When the (1 1 0) surface of AlCuPtTi (F4̄3m) (6.5 Å thick layer) is calculated with PET-OMat-S (machine-learned potential), the surface formation energy is 1.59 J/m2.